Calculated properties

Calculations on Li2CdZnP2 (R3m) (uniaxial [1-100] strain of -1.5%) with PET-OMat-S (machine-learned potential) yield an atomic volume of 17.4 Å^3/atom.